Relaxed structures from a DFT study of C on O's site next to La on Zr's site in ZrO2 (P21/c)

They can include metastable forms and reference structures, such as a clean host or a free molecule. Learned potentials proposed many of the starting structures, and made any amorphous part.

A periodic cell (CLaO95Zr47, charge +3), relaxed in HSE06:
144
Lattice="-4.2653 -10.3944 -5.2491 4.2653 -10.3944 5.2491 -11.1837 5.1972 5.2491" pbc="T T T"
Zr -3.346 -10.163 -3.675
O -4.948 -9.067 -2.707
O -4.506 -6.555 -2.525
O -4.467 -11.75 -2.445
O -7.763 -9.52 -1.866
O -2.572 -14.724 -1.81
O -2.635 -9.544 -1.798
O -2.763 -4.519 -1.686
Zr -6.046 -10.599 -1.533
Zr -6.117 -5.453 -1.523
Zr -3.782 -13.229 -1.059
Zr -8.971 -8.038 -1.097
Zr -3.836 -8.023 -1.081
O -2.07 -6.98 -0.866
O -2.071 -17.373 -0.837
O -7.235 -12.091 -0.821
O -2.062 -12.14 -0.809
O -12.432 -6.895 -0.8
O -7.266 -6.933 -0.788
O -5.38 -14.335 -0.104
O -10.542 -9.133 -0.113
O -5.41 -9.149 -0.114
O -0.277 -9.088 -0.136
O -5.422 -3.964 -0.118
O -10.515 -3.917 -0.108
O -0.285 -3.925 -0.118
O -0.084 -19.405 0.039
O -4.913 -11.668 0.126
O -10.087 -6.459 0.115
O -4.926 -6.462 0.091
O 0.13 -1.367 0.195
O -3.016 -3.328 0.644
O -3.044 -13.903 0.809
O -8.215 -8.69 0.811
O -3.12 -8.626 0.815
O -13.269 -3.477 0.85
O -8.195 -3.479 0.804
Zr -1.371 -17.994 1.1
Zr -6.476 -12.758 1.095
Zr -1.375 -12.774 1.077
Zr -11.652 -7.584 1.074
Zr -6.489 -7.584 1.096
Zr -1.402 -7.523 1.069
Zr -11.597 -2.374 1.111
Zr -6.491 -2.38 1.093
Zr -1.259 -2.486 1.272
Zr -4.283 -15.385 1.544
Zr -9.404 -10.171 1.548
Zr -4.268 -10.186 1.511
Zr 0.675 -10.061 1.471
Zr -9.388 -4.97 1.515
Zr 0.947 -5.025 1.536
Zr -4.24 -4.947 1.48
Zr -4.242 0.196 1.506
Zr 0.824 -15.518 1.617
O -2.463 -0.871 1.695
O -2.564 -16.493 1.827
O -7.693 -11.268 1.849
O -2.557 -11.269 1.787
O -12.838 -6.093 1.832
O -2.514 -5.98 1.763
O -7.668 -0.884 1.83
O -7.698 -6.11 1.852
O -0.846 -9.009 2.445
O -0.736 -14.279 2.508
O -5.83 -14.245 2.515
O -10.971 -9.036 2.514
O -5.828 -9.042 2.508
O -10.949 -3.874 2.52
O -5.811 -3.862 2.492
O -5.83 1.324 2.508
O -0.617 -3.891 2.565
O -5.361 -11.721 2.736
O -0.305 -11.729 2.695
O -10.503 -6.533 2.725
O -5.319 -6.502 2.688
O -0.228 -6.512 2.744
O -10.512 -1.347 2.745
O -5.347 -1.335 2.723
O -5.362 -16.939 2.755
O -10.482 -11.685 2.767
O -3.452 -4.244 3.341
O -8.63 -14.695 3.435
O -3.524 -14.721 3.437
O 1.319 -9.593 3.381
O -3.526 -9.546 3.428
O -8.632 -4.314 3.421
O -8.645 0.873 3.434
O -8.651 -9.469 3.524
Zr -6.919 -15.805 3.735
Zr -12.052 -10.615 3.742
Zr -6.917 -10.603 3.707
Zr -1.812 -10.604 3.721
Zr -12.092 -5.404 3.698
Zr -6.912 -5.392 3.686
Zr -1.787 -5.399 3.734
Zr -12.106 -0.218 3.734
Zr -6.917 -0.218 3.73
Zr 0.298 -13.29 4.071
Zr -4.697 -13.201 4.148
Zr -4.627 -8 4.078
Zr -9.863 -7.931 4.081
Zr -9.831 -2.817 4.148
Zr -4.68 -2.801 4.135
Zr -9.842 2.362 4.147
Zr -9.765 -13.159 4.183
Zr 0.391 -7.972 4.158
O -2.963 -12.119 4.445
O -2.94 -6.926 4.402
O -8.084 -12.092 4.466
O -8.092 -6.928 4.547
O -8.13 -1.722 4.46
O -6.244 -9.109 5.121
O -1.141 -9.141 5.143
O -6.248 -3.928 5.119
O -11.24 -9.112 5.176
O -0.612 -11.686 5.317
O -10.95 -6.422 5.341
O -5.691 -6.417 5.283
O -10.976 -11.645 5.379
O -5.771 -11.632 5.36
O -0.666 -6.467 5.384
O -10.947 -1.257 5.365
O -5.795 -1.253 5.369
O 1.231 -8.726 5.995
O -3.977 -8.643 6.048
O -3.905 -3.47 6.011
O -9.101 1.691 6.03
O -9.072 -3.583 6.077
Zr -7.036 -7.596 6.239
Zr -7.347 -2.375 6.333
Zr -2.232 -7.592 6.367
O -9.201 -8.409 6.597
Zr -5.096 -10.205 6.79
Zr -5.067 -4.93 6.777
O -8.534 -11.165 7.007
O -8.796 -6.391 7.095
O -3.384 -6.055 7.064
O -8.547 -0.908 7.088
C -9.328 -7.501 7.513
O -6.619 -3.772 7.74
O -6.7 -9.061 7.751
O -6.192 -6.559 7.853
La -7.864 -5.244 9.06

A periodic cell (CLaO95Zr47, net moment 1 μB), relaxed in HSE06:
144
Lattice="-4.2653 -10.3944 -5.2491 4.2653 -10.3944 5.2491 -11.1837 5.1972 5.2491" pbc="T T T"
La -3.408 -10.344 -3.863
O -5.049 -9.019 -2.69
O -4.457 -6.518 -2.522
O -4.618 -11.876 -2.39
O -2.582 -14.677 -1.841
O -7.798 -9.521 -1.819
O -2.592 -4.236 -1.836
O -2.569 -9.481 -1.742
Zr -6.069 -10.603 -1.488
Zr -6.066 -5.455 -1.543
Zr -8.968 -8.018 -1.101
Zr -3.811 -8.047 -1.116
Zr -3.799 -13.249 -1.033
O -2.133 -17.26 -0.791
O -7.26 -12.087 -0.758
O -7.26 -6.926 -0.798
O -2.123 -6.87 -0.773
O -2.126 -12.094 -0.742
O -12.546 -6.793 -0.715
O -0.271 -19.356 -0.299
O -5.422 -3.943 -0.165
C -0.555 -1.409 -0.172
O -5.382 -14.347 -0.08
O -0.23 -14.299 -0.115
O -10.538 -9.136 -0.132
O -5.387 -9.142 -0.089
O -0.219 -9.115 -0.099
O -0.254 -4.003 -0.074
O -10.53 -3.934 -0.107
O -10.108 -6.472 0.107
O -4.943 -6.471 0.107
O -4.925 -11.663 0.174
O -3.161 -3.537 0.734
O -13.313 -3.352 0.73
O -3.044 -13.909 0.837
O -8.214 -8.679 0.795
O -3.074 -8.669 0.82
O -8.208 -3.478 0.806
Zr -1.324 -17.969 1.084
Zr -6.484 -12.768 1.119
Zr -1.34 -12.774 1.102
Zr -11.618 -7.607 1.107
Zr -6.499 -7.588 1.095
Zr -1.361 -7.576 1.106
Zr -11.636 -2.36 1.098
Zr -6.502 -2.381 1.092
Zr -1.505 -2.574 1.352
Zr 0.913 -15.358 1.519
Zr -9.39 -10.177 1.528
Zr -4.242 -10.176 1.539
Zr 0.856 -10.156 1.495
Zr -9.412 -4.986 1.54
Zr -4.295 -5.034 1.524
Zr 0.91 -5.001 1.524
Zr -4.248 0.219 1.529
Zr -4.27 -15.389 1.558
O -2.556 -16.506 1.836
O -7.689 -11.285 1.835
O -2.523 -11.281 1.846
O -7.671 -6.067 1.805
O -7.689 -0.877 1.819
O -2.558 -6.096 1.854
O -2.617 -0.953 1.88
O -12.683 -6.188 1.955
O -5.834 -14.258 2.531
O -0.678 -14.262 2.518
O -10.967 -9.058 2.507
O -5.816 -9.053 2.513
O -0.712 -9.07 2.504
O -10.964 -3.852 2.522
O -5.809 -3.873 2.476
O -5.833 1.332 2.501
O -0.656 -3.986 2.58
O -10.51 -11.692 2.724
O -5.358 -6.537 2.734
O -5.379 -1.343 2.73
O -5.379 -16.931 2.759
O -5.356 -11.728 2.763
O -0.181 -11.743 2.751
O -0.226 -6.559 2.755
O -10.394 -6.528 2.768
O -10.507 -1.313 2.764
O -8.642 -14.67 3.391
O -3.51 -14.723 3.435
O -8.629 -9.486 3.402
O -3.499 -9.516 3.443
O 1.592 -9.501 3.39
O -8.631 -4.292 3.415
O -3.445 -4.254 3.367
O -8.637 0.92 3.415
Zr -6.96 -15.802 3.742
Zr -12.079 -10.599 3.732
Zr -6.904 -10.585 3.72
Zr -1.779 -10.611 3.727
Zr -6.935 -5.407 3.706
Zr -1.789 -5.443 3.748
Zr -12.092 -0.229 3.742
Zr -6.922 -0.214 3.704
Zr -12.075 -5.421 3.752
Zr 0.378 -13.266 4.131
Zr -9.782 -13.135 4.129
Zr -9.821 -8.009 4.144
Zr -4.678 -2.813 4.129
Zr -9.879 2.352 4.123
Zr -4.694 -13.216 4.164
Zr -4.697 -8.017 4.154
Zr 0.442 -8.005 4.166
Zr -9.848 -2.813 4.15
O -8.091 -12.032 4.443
O -8.099 -6.912 4.439
O -8.137 -1.684 4.436
O -2.965 -12.116 4.451
O 2.487 -12.107 4.513
O -3.005 -6.9 4.474
O -6.264 -9.117 5.141
O -1.125 -9.135 5.137
O -6.239 -3.922 5.077
O -5.785 -6.451 5.332
O -5.792 -1.254 5.345
O -0.622 -11.673 5.353
O -10.949 -11.6 5.355
O -5.776 -11.644 5.375
O -10.965 -6.453 5.369
O -0.668 -6.477 5.385
O -10.947 -1.295 5.382
O -9.072 -8.675 6.037
O -3.945 -8.685 6.049
O 1.223 -8.706 6.034
O -9.065 -3.489 6.037
O -3.904 -3.51 6.006
O -9.134 1.739 6.029
Zr -7.363 -7.561 6.332
Zr -7.368 -2.339 6.295
Zr -2.232 -7.593 6.358
Zr -5.089 -4.985 6.721
Zr -5.143 -10.174 6.777
O -8.603 -6.07 7.005
O -8.562 -11.247 7.09
O -3.417 -6.105 7.103
O -8.564 -0.882 7.071
O -6.635 -3.807 7.638
O -6.712 -9.044 7.765
O -6.216 -6.504 7.913
Zr -7.769 -5.178 8.725

A periodic cell (CLaO95Zr47, charge -1), relaxed in HSE06:
144
Lattice="-4.2653 -10.3944 -5.2491 4.2653 -10.3944 5.2491 -11.1837 5.1972 5.2491" pbc="T T T"
La -3.419 -10.35 -3.888
O -5.061 -9.013 -2.687
O -4.456 -6.523 -2.527
O -4.616 -11.857 -2.389
O -2.588 -14.681 -1.839
O -7.806 -9.515 -1.806
O -2.616 -4.316 -1.821
O -2.578 -9.492 -1.736
Zr -6.074 -10.599 -1.493
Zr -6.045 -5.433 -1.544
Zr -3.811 -8.052 -1.12
Zr -8.966 -8.009 -1.098
Zr -3.805 -13.245 -1.045
O -2.136 -17.259 -0.794
O -7.261 -12.09 -0.76
O -7.252 -6.913 -0.802
O -2.109 -6.902 -0.783
O -2.125 -12.1 -0.747
O -12.54 -6.811 -0.734
O -0.271 -19.327 -0.297
O -5.393 -3.928 -0.17
C -0.449 -1.413 -0.159
O -5.387 -14.34 -0.084
O -0.233 -14.297 -0.123
O -10.532 -9.137 -0.133
O -5.39 -9.139 -0.088
O -0.22 -9.131 -0.098
O -0.252 -4.071 -0.078
O -10.528 -3.938 -0.11
O -10.109 -6.471 0.106
O -4.935 -6.462 0.101
O -4.928 -11.659 0.173
O -13.31 -3.346 0.723
O -3.049 -13.901 0.834
O -8.213 -8.667 0.8
O -3.081 -8.666 0.826
O -8.204 -3.48 0.806
O -3.156 -3.504 0.758
Zr -1.325 -17.967 1.086
Zr -6.489 -12.766 1.119
Zr -1.335 -12.778 1.106
Zr -11.635 -7.616 1.092
Zr -6.492 -7.58 1.089
Zr -1.358 -7.583 1.106
Zr -11.632 -2.362 1.089
Zr -6.488 -2.381 1.082
Zr -1.469 -2.504 1.303
Zr 0.916 -15.364 1.517
Zr -9.392 -10.173 1.524
Zr -4.243 -10.178 1.541
Zr 0.864 -10.166 1.505
Zr -9.414 -4.99 1.54
Zr -4.282 -5.014 1.514
Zr 0.901 -5.001 1.517
Zr -4.258 0.225 1.535
Zr -4.266 -15.382 1.557
O -2.546 -16.485 1.832
O -7.681 -11.268 1.827
O -2.52 -11.279 1.844
O -7.67 -6.067 1.803
O -2.548 -6.082 1.836
O -7.682 -0.876 1.803
O -12.679 -6.19 1.948
O -2.637 -0.934 1.89
O -5.83 -14.252 2.53
O -0.658 -14.251 2.512
O -10.969 -9.058 2.503
O -0.713 -9.067 2.506
O -5.815 -9.049 2.513
O -10.965 -3.857 2.519
O -5.813 -3.872 2.473
O -5.839 1.343 2.503
O -0.656 -3.963 2.569
O -10.506 -11.689 2.723
O -5.353 -6.536 2.724
O -5.384 -1.341 2.73
O -5.377 -16.925 2.757
O -5.355 -11.726 2.764
O -0.178 -11.738 2.753
O -0.228 -6.555 2.754
O -10.391 -6.53 2.77
O -10.501 -1.326 2.761
O -8.644 -14.676 3.394
O -3.502 -14.715 3.435
O -8.632 -9.488 3.408
O -3.501 -9.522 3.447
O 1.573 -9.521 3.423
O -8.632 -4.303 3.417
O -3.468 -4.274 3.387
O -8.65 0.885 3.419
Zr -6.968 -15.809 3.739
Zr -12.082 -10.597 3.727
Zr -6.902 -10.581 3.724
Zr -1.772 -10.614 3.729
Zr -12.081 -5.427 3.749
Zr -6.929 -5.409 3.701
Zr -1.788 -5.427 3.736
Zr -12.083 -0.251 3.74
Zr -6.948 -0.207 3.702
Zr 0.472 -13.242 4.137
Zr -9.789 -13.138 4.123
Zr -9.824 -8.006 4.144
Zr -4.684 -2.806 4.132
Zr -9.962 2.395 4.143
Zr -4.694 -13.214 4.166
Zr -4.694 -8.014 4.151
Zr 0.439 -8.002 4.168
Zr -9.848 -2.823 4.155
O 2.521 -12.246 4.433
O -2.964 -12.117 4.446
O -8.083 -12.039 4.426
O -8.1 -6.911 4.439
O -8.13 -1.708 4.434
O -2.993 -6.906 4.458
O -6.263 -9.113 5.143
O -1.132 -9.126 5.136
O -6.244 -3.923 5.081
O -5.782 -6.447 5.318
O -0.622 -11.656 5.352
O -10.951 -11.593 5.35
O -5.773 -11.642 5.374
O -10.965 -6.459 5.371
O -0.668 -6.465 5.383
O -10.937 -1.33 5.387
O -5.795 -1.255 5.352
O -9.081 -8.666 6.048
O 1.208 -8.685 6.048
O -9.068 -3.492 6.048
O -3.918 -3.492 6.019
O -9.138 1.732 6.032
O -3.947 -8.671 6.05
Zr -7.366 -7.552 6.335
Zr -7.368 -2.349 6.306
Zr -2.233 -7.583 6.354
Zr -5.108 -4.982 6.726
Zr -5.135 -10.164 6.794
O -8.608 -6.072 7.015
O -8.549 -11.246 7.068
O -3.411 -6.086 7.087
O -8.563 -0.884 7.069
O -6.648 -3.813 7.656
O -6.725 -9.04 7.767
O -6.213 -6.497 7.882
Zr -7.789 -5.215 8.794

A periodic cell (CLaO95Zr47, charge +3), relaxed in DD-r2SCAN (20.6% exact exchange):
144
Lattice="-4.2734 -10.3983 -5.2344 4.2734 -10.3983 5.2344 -11.1317 5.1992 5.2344" pbc="T T T"
Zr -3.353 -10.171 -3.662
O -4.952 -9.063 -2.693
O -4.496 -6.557 -2.521
O -4.459 -11.751 -2.444
O -2.596 -14.761 -1.773
O -2.656 -9.574 -1.765
O -7.767 -9.55 -1.839
O -2.768 -4.519 -1.672
Zr -6.034 -10.595 -1.526
Zr -6.104 -5.447 -1.518
Zr -3.779 -13.225 -1.055
Zr -8.952 -8.034 -1.093
Zr -3.83 -8.017 -1.078
O -2.045 -17.42 -0.865
O -2.054 -6.996 -0.884
O -2.038 -12.176 -0.831
O -7.198 -12.122 -0.842
O -7.227 -6.964 -0.812
O -12.378 -6.923 -0.816
O -5.375 -14.341 -0.095
O -0.068 -14.312 -0.063
O -5.401 -9.153 -0.108
O -10.521 -9.138 -0.103
O -0.286 -9.091 -0.126
O -5.415 -3.963 -0.11
O -10.496 -3.92 -0.099
O -0.295 -3.924 -0.11
O -0.091 -19.415 0.048
O -4.893 -11.667 0.12
O -10.049 -6.459 0.111
O -4.908 -6.457 0.086
O 0.146 -1.368 0.192
O -3.018 -3.318 0.661
O -3.061 -13.872 0.836
O -8.206 -8.667 0.829
O -3.13 -8.594 0.838
O -8.19 -3.451 0.826
O -13.249 -3.447 0.877
Zr -1.361 -18.002 1.101
Zr -6.454 -12.767 1.094
Zr -1.367 -12.785 1.075
Zr -11.614 -7.591 1.076
Zr -6.466 -7.591 1.093
Zr -1.395 -7.525 1.067
Zr -11.562 -2.376 1.111
Zr -6.472 -2.383 1.094
Zr -1.252 -2.487 1.268
Zr -4.269 -15.394 1.541
Zr -9.374 -10.178 1.544
Zr -4.25 -10.192 1.506
Zr 0.671 -10.07 1.473
Zr -9.36 -4.975 1.512
Zr -4.224 -4.954 1.478
Zr 0.946 -5.029 1.534
Zr -4.228 0.194 1.502
Zr 0.831 -15.518 1.608
O -2.481 -5.954 1.739
O -2.432 -0.844 1.66
O -2.529 -16.465 1.795
O -7.648 -11.246 1.825
O -2.52 -11.236 1.753
O -12.776 -6.066 1.807
O -7.652 -6.085 1.825
O -7.622 -0.854 1.804
O -0.845 -9.004 2.447
O -0.73 -14.283 2.509
O -5.814 -14.245 2.516
O -10.94 -9.039 2.518
O -5.808 -9.041 2.506
O -10.917 -3.871 2.521
O -5.793 -3.858 2.492
O -5.813 1.329 2.511
O -0.613 -3.886 2.567
O -5.331 -16.946 2.743
O -5.328 -11.726 2.722
O -0.296 -11.745 2.681
O -10.456 -6.536 2.714
O -5.288 -6.506 2.678
O -0.211 -6.515 2.732
O -10.467 -1.345 2.733
O -5.317 -1.336 2.713
O -10.436 -11.692 2.756
O -3.524 -9.577 3.443
O 1.281 -9.642 3.411
O -8.614 -4.337 3.434
O -3.451 -4.271 3.357
O -8.628 0.85 3.448
O -3.524 -14.754 3.454
O -8.615 -14.727 3.452
O -8.628 -9.491 3.535
Zr -6.886 -15.804 3.728
Zr -12.004 -10.615 3.734
Zr -6.884 -10.602 3.699
Zr -1.791 -10.601 3.713
Zr -12.043 -5.4 3.692
Zr -6.879 -5.387 3.678
Zr -1.767 -5.395 3.727
Zr -12.057 -0.207 3.723
Zr -6.886 -0.211 3.723
Zr 0.307 -13.287 4.069
Zr -4.671 -13.199 4.137
Zr -4.598 -7.998 4.064
Zr 0.403 -7.97 4.148
Zr -9.82 -7.93 4.075
Zr -9.792 -2.812 4.138
Zr -4.654 -2.795 4.126
Zr -9.8 2.373 4.139
Zr -9.728 -13.16 4.173
O -8.027 -12.123 4.433
O -2.919 -12.15 4.408
O -2.897 -6.954 4.369
O -8.075 -1.746 4.43
O -8.042 -6.945 4.52
O -6.21 -9.116 5.11
O -1.131 -9.145 5.139
O -6.221 -3.932 5.114
O -0.588 -11.686 5.301
O -5.728 -11.633 5.341
O -10.894 -6.42 5.324
O -5.651 -6.416 5.267
O -10.889 -1.253 5.345
O -10.919 -11.645 5.359
O -0.639 -6.466 5.364
O -5.752 -1.25 5.351
O 1.226 -8.695 6.006
O -3.894 -3.441 6.021
O -9.071 1.719 6.041
O -3.965 -8.616 6.056
O -9.038 -3.566 6.09
Zr -6.991 -7.601 6.224
Zr -7.302 -2.38 6.321
Zr -2.204 -7.598 6.352
O -9.163 -8.391 6.584
Zr -5.059 -10.21 6.772
Zr -5.033 -4.935 6.763
O -8.467 -11.138 6.967
O -3.332 -6.03 7.025
O -8.479 -0.88 7.048
O -8.741 -6.374 7.061
C -9.262 -7.48 7.499
O -6.659 -9.058 7.736
O -6.581 -3.772 7.727
O -6.144 -6.561 7.834
La -7.829 -5.247 9.051

A periodic cell (CLaO95Zr47, net moment 1 μB), relaxed in DD-r2SCAN (20.6% exact exchange):
144
Lattice="-4.2734 -10.3983 -5.2344 4.2734 -10.3983 5.2344 -11.1317 5.1992 5.2344" pbc="T T T"
La -3.407 -10.358 -3.86
O -5.05 -9.02 -2.679
O -4.444 -6.523 -2.521
O -4.604 -11.884 -2.393
O -2.606 -14.72 -1.805
O -7.802 -9.555 -1.784
O -2.609 -4.267 -1.803
O -2.597 -9.527 -1.702
Zr -6.054 -10.604 -1.485
Zr -6.051 -5.448 -1.538
Zr -8.945 -8.014 -1.096
Zr -3.807 -8.045 -1.113
Zr -3.795 -13.25 -1.031
O -2.109 -17.298 -0.819
O -7.215 -12.13 -0.784
O -2.091 -12.139 -0.788
O -7.218 -6.958 -0.82
O -2.097 -6.906 -0.8
O -12.478 -6.844 -0.753
O -0.282 -19.372 -0.289
O -5.411 -3.944 -0.157
C -0.56 -1.42 -0.186
O -5.377 -14.356 -0.069
O -0.235 -14.31 -0.106
O -10.518 -9.14 -0.123
O -5.38 -9.147 -0.082
O -0.226 -9.12 -0.094
O -0.269 -4.011 -0.06
O -10.509 -3.94 -0.096
O -10.063 -6.472 0.101
O -4.919 -6.47 0.1
O -4.899 -11.664 0.164
O -8.21 -8.647 0.822
O -3.085 -8.637 0.845
O -8.202 -3.45 0.831
O -3.176 -3.502 0.765
O -13.309 -3.305 0.769
O -3.054 -13.879 0.861
Zr -1.313 -17.983 1.08
Zr -6.459 -12.778 1.117
Zr -1.328 -12.785 1.097
Zr -11.577 -7.611 1.106
Zr -6.474 -7.594 1.094
Zr -1.352 -7.581 1.102
Zr -11.598 -2.369 1.097
Zr -6.476 -2.388 1.09
Zr -1.493 -2.581 1.347
Zr 0.916 -15.37 1.517
Zr -9.358 -10.184 1.525
Zr -4.224 -10.184 1.533
Zr 0.856 -10.165 1.49
Zr -9.38 -4.995 1.537
Zr -4.279 -5.041 1.521
Zr 0.909 -5.005 1.525
Zr -4.229 0.213 1.526
Zr -4.252 -15.399 1.554
O -2.519 -16.479 1.805
O -7.632 -11.25 1.798
O -2.484 -11.252 1.809
O -2.519 -6.062 1.82
O -7.62 -6.039 1.776
O -7.637 -0.846 1.79
O -12.563 -6.089 1.881
O -2.578 -0.926 1.853
O -5.815 -14.26 2.534
O -0.671 -14.261 2.517
O -10.935 -9.058 2.508
O -5.797 -9.054 2.514
O -0.708 -9.066 2.504
O -5.792 -3.872 2.478
O -10.923 -3.843 2.526
O -5.813 1.335 2.503
O -0.653 -3.983 2.586
O -5.343 -16.942 2.744
O -10.461 -11.7 2.71
O -5.32 -11.736 2.748
O -0.163 -11.748 2.736
O -0.204 -6.559 2.739
O -5.324 -6.545 2.722
O -10.456 -1.315 2.75
O -5.344 -1.347 2.717
O -10.339 -6.543 2.759
O -8.635 -14.719 3.425
O -8.615 -9.529 3.425
O 1.575 -9.54 3.409
O -8.614 -4.327 3.436
O -3.451 -4.296 3.395
O -8.626 0.88 3.445
O -3.506 -14.757 3.451
O -3.498 -9.552 3.46
Zr -6.919 -15.804 3.733
Zr -12.026 -10.597 3.72
Zr -6.869 -10.587 3.71
Zr -1.759 -10.61 3.717
Zr -12.022 -5.412 3.74
Zr -6.899 -5.405 3.699
Zr -1.769 -5.442 3.742
Zr -12.039 -0.224 3.731
Zr -6.884 -0.209 3.696
Zr 0.401 -13.259 4.124
Zr -9.743 -13.136 4.119
Zr -9.776 -8.008 4.137
Zr -4.67 -8.017 4.144
Zr -9.802 -2.807 4.14
Zr -4.652 -2.809 4.121
Zr -9.838 2.357 4.113
Zr -4.666 -13.215 4.154
Zr 0.456 -8.002 4.154
O -8.016 -12.09 4.392
O -2.92 -12.15 4.413
O -8.032 -6.951 4.401
O -2.953 -6.943 4.433
O -8.069 -1.72 4.396
O 2.494 -12.134 4.476
O -6.234 -9.126 5.136
O -1.11 -9.141 5.13
O -6.21 -3.926 5.074
O -0.595 -11.671 5.333
O -10.889 -11.603 5.33
O -10.904 -6.452 5.348
O -5.737 -6.45 5.314
O -5.744 -1.249 5.325
O -5.73 -11.645 5.355
O -0.636 -6.477 5.364
O -10.885 -1.292 5.361
O 1.223 -8.68 6.042
O -3.898 -3.471 6.028
O -3.934 -8.655 6.065
O -9.045 -8.644 6.051
O -9.037 -3.457 6.052
O -9.13 1.81 6.063
Zr -7.314 -7.57 6.315
Zr -2.199 -7.602 6.341
Zr -7.319 -2.345 6.278
Zr -5.05 -4.992 6.708
Zr -5.103 -10.186 6.761
O -8.481 -11.213 7.039
O -8.529 -6.039 6.953
O -8.485 -0.838 7.014
O -3.351 -6.068 7.051
O -6.592 -3.802 7.627
O -6.67 -9.044 7.753
O -6.162 -6.511 7.89
Zr -7.724 -5.177 8.702

A periodic cell (CLaO95Zr47, charge -1), relaxed in DD-r2SCAN (20.6% exact exchange):
144
Lattice="-4.2734 -10.3983 -5.2344 4.2734 -10.3983 5.2344 -11.1317 5.1992 5.2344" pbc="T T T"
La -3.42 -10.364 -3.881
O -5.065 -9.018 -2.674
O -4.446 -6.532 -2.526
O -4.605 -11.868 -2.389
O -2.613 -14.726 -1.801
O -7.812 -9.552 -1.771
O -2.636 -4.349 -1.789
O -2.607 -9.539 -1.695
Zr -6.062 -10.604 -1.487
Zr -6.034 -5.431 -1.538
Zr -3.81 -8.053 -1.116
Zr -8.946 -8.01 -1.092
Zr -3.804 -13.249 -1.041
O -2.116 -17.299 -0.818
O -7.222 -12.133 -0.78
O -2.093 -12.148 -0.789
O -12.476 -6.864 -0.768
O -7.214 -6.948 -0.822
O -2.086 -6.939 -0.808
O -0.284 -19.343 -0.286
O -5.386 -3.934 -0.161
C -0.448 -1.423 -0.166
O -5.384 -14.353 -0.072
O -0.241 -14.311 -0.112
O -10.513 -9.145 -0.122
O -5.384 -9.148 -0.08
O -0.229 -9.139 -0.09
O -0.266 -4.078 -0.063
O -10.51 -3.947 -0.097
O -10.067 -6.475 0.101
O -4.913 -6.465 0.095
O -4.904 -11.665 0.165
O -8.21 -8.641 0.828
O -8.199 -3.457 0.83
O -3.168 -3.478 0.782
O -13.309 -3.3 0.764
O -3.061 -13.876 0.859
O -3.093 -8.639 0.852
Zr -1.317 -17.983 1.083
Zr -6.466 -12.779 1.12
Zr -1.327 -12.793 1.102
Zr -11.597 -7.624 1.093
Zr -6.469 -7.591 1.089
Zr -1.351 -7.592 1.103
Zr -11.596 -2.374 1.091
Zr -6.465 -2.392 1.081
Zr -1.459 -2.514 1.299
Zr 0.917 -15.379 1.515
Zr -9.361 -10.184 1.522
Zr -4.227 -10.189 1.536
Zr 0.862 -10.178 1.502
Zr -9.385 -5.002 1.538
Zr -4.267 -5.024 1.511
Zr 0.898 -5.009 1.519
Zr -4.242 0.215 1.534
Zr -4.251 -15.396 1.555
O -2.513 -16.465 1.803
O -2.485 -11.255 1.809
O -7.628 -11.239 1.795
O -2.513 -6.055 1.806
O -7.621 -6.043 1.776
O -7.632 -0.849 1.775
O -12.566 -6.102 1.88
O -2.608 -0.917 1.87
O -5.814 -14.259 2.535
O -0.655 -14.256 2.512
O -10.939 -9.063 2.506
O -5.798 -9.053 2.515
O -0.71 -9.068 2.507
O -10.927 -3.853 2.525
O -5.796 -3.874 2.476
O -5.822 1.342 2.506
O -0.655 -3.964 2.575
O -5.343 -16.939 2.744
O -10.46 -11.701 2.71
O -0.164 -11.748 2.739
O -0.209 -6.561 2.74
O -5.321 -6.547 2.713
O -5.352 -1.35 2.719
O -10.454 -1.332 2.749
O -5.322 -11.736 2.75
O -10.338 -6.547 2.762
O -8.639 -14.727 3.43
O 1.555 -9.562 3.442
O -8.62 -9.533 3.432
O -8.616 -4.341 3.438
O -3.471 -4.312 3.41
O -8.641 0.842 3.448
O -3.501 -14.753 3.452
O -3.5 -9.559 3.463
Zr -6.93 -15.814 3.732
Zr -12.033 -10.599 3.717
Zr -6.869 -10.586 3.717
Zr -1.754 -10.617 3.72
Zr -12.03 -5.422 3.738
Zr -6.895 -5.41 3.694
Zr -1.77 -5.43 3.731
Zr -12.033 -0.247 3.731
Zr -6.912 -0.207 3.696
Zr 0.488 -13.241 4.129
Zr -9.751 -13.141 4.115
Zr -9.782 -8.009 4.138
Zr -4.668 -8.017 4.142
Zr -9.804 -2.82 4.146
Zr -4.659 -2.806 4.125
Zr -9.917 2.398 4.13
Zr -4.669 -13.217 4.158
Zr 0.45 -8.003 4.158
O 2.531 -12.269 4.401
O -2.923 -12.153 4.41
O -8.01 -12.099 4.378
O -8.036 -6.951 4.404
O -2.947 -6.947 4.421
O -8.065 -1.748 4.396
O -6.235 -9.125 5.138
O -1.119 -9.137 5.131
O -6.216 -3.931 5.078
O -0.597 -11.661 5.332
O -10.893 -11.598 5.327
O -5.737 -6.449 5.302
O -5.75 -1.254 5.333
O -5.73 -11.646 5.356
O -10.907 -6.461 5.352
O -0.639 -6.469 5.363
O -10.879 -1.329 5.366
O -3.912 -3.459 6.041
O 1.207 -8.665 6.057
O -9.056 -8.64 6.063
O -3.936 -8.647 6.066
O -9.041 -3.466 6.062
O -9.128 1.79 6.066
Zr -7.32 -7.565 6.321
Zr -2.202 -7.596 6.338
Zr -7.321 -2.358 6.291
Zr -5.071 -4.992 6.714
Zr -5.098 -10.18 6.778
O -8.471 -11.214 7.019
O -3.35 -6.055 7.04
O -8.538 -6.046 6.97
O -8.488 -0.848 7.017
O -6.606 -3.813 7.645
O -6.684 -9.045 7.756
O -6.16 -6.507 7.859
Zr -7.742 -5.217 8.774
